Computed values

## GaAlCo₂Cr₂ in #39, 2:2 superlattice
MACE-MPA-0 (machine-learned potential) results
Hill-averaged shear modulus G_H: 67.53 GPa
polycrystalline Young's modulus (Hill): 173.8 GPa
Hill-averaged Poisson ratio: 0.287
aggregate compressional wave velocity V_P: 5.490 km/s
speed of sound (shear waves, polycrystal): 3.000 km/s
elastic Debye temperature θ_D: 438.1 K

## Ta₂LuYN₄ in #164, 1:1 superlattice
MACE-MPA-0 (machine-learned potential) results
Hill-averaged shear modulus G_H: 174.0 GPa
polycrystalline Young's modulus (Hill): 435.6 GPa
maximum zone-centre phonon frequency ω_max of the modelled cell: 641.7 cm^-1
Hill-averaged Poisson ratio: 0.252
aggregate compressional wave velocity V_P: 6.598 km/s
speed of sound (shear waves, polycrystal): 3.800 km/s

## Ir₄SiGe in #26, 1:1 superlattice
PET-OMat-S (machine-learned potential) results
Hill-averaged shear modulus G_H: 92.54 GPa
polycrystalline Young's modulus (Hill): 247.4 GPa
maximum zone-centre phonon frequency ω_max of the modelled cell: 341.9 cm^-1
Hill-averaged Poisson ratio: 0.337
aggregate compressional wave velocity V_P: 4.709 km/s
speed of sound (shear waves, polycrystal): 2.336 km/s

## PtIrRh₆ in #129, 2:2 superlattice
PET-MAD-S 1.6 (machine-learned potential) results
Hill-averaged shear modulus G_H: 145.4 GPa
polycrystalline Young's modulus (Hill): 366.8 GPa
Hill-averaged Poisson ratio: 0.261
aggregate compressional wave velocity V_P: 5.495 km/s
speed of sound (shear waves, polycrystal): 3.123 km/s
elastic Debye temperature θ_D: 429.0 K

## Y3ZrIr2Rh2 in P4/mmm, 4 + 4 superlattice
PET-OMAD-S (machine-learned potential) results
Hill-averaged shear modulus G_H: 38.71 GPa
polycrystalline Young's modulus (Hill): 105.8 GPa
elastic constant C11: 166.1 GPa
elastic constant C12: 112.9 GPa
elastic constant C13: 112.8 GPa
elastic constant C33: 175.1 GPa

## In₂AsP in #123, 1:1 superlattice
GFN1-xTB (tight binding) results
Hill-averaged shear modulus G_H: 37.46 GPa
polycrystalline Young's modulus (Hill): 99.43 GPa
Hill-averaged Poisson ratio: 0.327
aggregate compressional wave velocity V_P: 4.526 km/s
speed of sound (shear waves, polycrystal): 2.295 km/s
elastic Debye temperature θ_D: 284.1 K

## Y2GaSn2 in Immm
PET-OMat-S (machine-learned potential) results
Hill-averaged shear modulus G_H: 30.47 GPa
polycrystalline Young's modulus (Hill): 78.38 GPa
Hill-averaged Poisson ratio: 0.286
aggregate compressional wave velocity V_P: 4.038 km/s
speed of sound (shear waves, polycrystal): 2.210 km/s
elastic Debye temperature θ_D: 248.2 K

## Al₂Ni₂Ti in #160
MACE-MPA-0 (machine-learned potential) results
Hill-averaged shear modulus G_H: 28.05 GPa
polycrystalline Young's modulus (Hill): 77.99 GPa
elastic constant C11: 176.6 GPa
elastic constant C12: 81.64 GPa
elastic constant C13: 73.21 GPa
elastic constant C33: 273.0 GPa